Simulation summary

CuZnBi (space group No. 216), (110)-oriented surface, 10.9 Å thick layer / HISS / E_vac − EF: 4.5 eV
ZrTaCoSi2 (space group No. 119), (100)-oriented surface, 5.7 Å thick layer / HSE12s (remark: doubtful) / E_vac − EF: 4.1 eV
PdNiSn2 (space group No. 164), (10-10)-oriented surface, 10.4 Å thick layer / BEEF-vdW / E_vac − EF: 4.5 eV
In2Al (space group No. 15), (001)-oriented surface, 6.7 Å thick layer / DFT (r2SCAN) / E_vac − EF: 4.1 eV
SrNiGa3 (space group No. 107), (100)-oriented surface, 10.7 Å thick layer / v2-sregTM / E_vac − EF: 3.8 eV
RhNi2Te6 (space group No. 162), (10-10)-oriented surface, 5.8 Å thick layer / DFT (r2SCAN) / E_vac − EF: 5.2 eV
TaSnSSe3, Bi replacing Se (next to 1 Sn and 2 Ta) in a sheet, 4.17% Bi doping / AM05 (remark: doubtful) / E_vac − EF: 5.1 eV
Ti2Ru (space group I4/mmm), (100) surface, 6.1 Å film / r2SCAN+rVV10 / E_vac − EF: 3.8 eV
CoNiCu2 (space group No. 156), (11-20)-oriented surface, 7.4 Å thick layer / hybrid DFT (HSE06) (remark: doubtful) / E_vac − EF: 4.2 eV
Ag5Al, slab cut parallel to the (10-10) plane, ~9 Å thick ({11-20} of the parent hexagonal lattice) / DFT-LDA / E_vac − EF: 4.7 eV
Ni5In3Sn2 (space group No. 63), (010)-oriented surface, 12.7 Å thick layer / hybrid DFT (HSE06) / E_vac − EF: 4.5 eV
Fe2Pd3Au (space group No. 123), (110)-oriented surface, 7.7 Å thick layer / TASK / E_vac − EF: 4.3 eV